hybrid DFT (HSE06) predicts that H_i defect in amorphous In-Sn-Zn oxide, cation ratio In:Sn:Zn = 1:1:1 (model 5 (150 atoms/cell), Fermi level at EC, reservoir ½H2) (remark: a learned potential made the glass; not checked against measurements) has a formation energy at the most stable site in charge state +1 of -1.50 eV and a minimum formation energy across sites in the -1 charge state, excluding non-hydride configurations at -1 of 0.59 eV. hybrid DFT (HSE06) gives H interstitial in an amorphous Sn-Zn mixed oxide (Sn:Zn = 1:2 by moles of metal) (model 2 (154 atoms/cell), Fermi level at EC, reservoir ½H2) (remark: a learned potential made the glass; not checked against measurements) a minimum formation energy across sites in the -1 charge state, excluding non-hydride configurations at -1 of 0.17 eV and a minimum formation energy across sites in the -1 charge state (O–H configuration with two electrons trapped nearby) of -0.62 eV. DD-PBE0 gives H interstitial in an amorphous In-Ti mixed oxide (In:Ti = 5:1 by moles of metal) (model 4 (155 atoms/cell), Fermi level at EC, reservoir ½H2) (remark: a learned potential made the glass; not checked against measurements) a formation energy at the most stable site in charge state +1 of -0.48 eV and a minimum formation energy across sites in the -1 charge state, excluding non-hydride configurations at -1 of 0.31 eV. DD-PBE0 gives interstitial H in amorphous In-Sn oxide (In:Sn = 9:1) (153-atom sample no. 3, Fermi level at the conduction band minimum, against ½H2) (remark: a learned potential made the glass; not checked against measurements; includes a lasting rearrangement of the glass) a minimum formation energy across sites in the -1 charge state (O–H configuration with two electrons trapped nearby) of 0.47 eV.